saddle point of the gas-phase MoBr$_4$ + HN(CH$_3$)$_2$ → Mo(N(CH$_3$)$_2$)Br$_3$ + HBr protolysis step, triplet path / ωB97X-D3(BJ) / Mo-Br distance (breaking bond) 3.87 Å / Mayer bond order of the breaking Mo–Br bond 0.11 / H-N distance (breaking bond) 1.32 Å / Mayer bond order of the breaking H–N bond 0.33 / forming Mo–N bond length 1.98 Å / Mayer bond order of the forming Mo-N bond 0.87
MoO$_2$Br$_2$ + PH$_3$ → MoO$_2$(PH$_2$)Br + HBr (gas-phase protonolysis) / ωB97X-D3(BJ) / length of the first reactant's molybdenum–bromine bond undergoing reaction 2.38 Å / Mo-Br Mayer BO (reacting bond, reactant 1) 1.03 / Hirshfeld stockholder charge of the first reactant's molybdenum atom 0.83 e / internuclear distance of the reacting H–P bond in the second reactant 1.42 Å / H-P Mayer BO (reacting bond, reactant 2) 0.98